Simulation summary

crystal; symmetry; case; method; remark; result
WTe2; -; sheet; MS2; -; "hole effective mass (harmonic mean over directions) 0.407 m_0; average in-plane Young's modulus of the sheet 97.91 N/m"
MgCdZnS3; P3m1; +2.4% biaxial strain in the (0001) plane, other dimensions held; PBEsol; -; hole effective mass (harmonic mean over directions) 0.468 m_0
PbZnSe2; P6_3mc; -; rVV10; -; hole effective mass (harmonic mean over directions) 0.762 m_0
HfSi3C4; P3m1; -; r²SCAN; -; hole effective mass (harmonic mean over directions) 2.234 m_0
Zn2SeTe; P3m1; -; GLLB-SC; -; hole effective mass (harmonic mean over directions) 0.288 m_0
cubic perovskite RbGeI3; -; -; TPSS; -; hole effective mass (harmonic mean over directions) 0.059 m_0
vacancy-ordered double perovskite Cs2HfI6; -; -; GLLB-SC; doubtful; hole effective mass (harmonic mean over directions) 0.998 m_0
Sr2HfTiO6; P4/mmm; at 6 GPa; mBJ; doubtful; hole effective mass (harmonic mean over directions) 1.536 m_0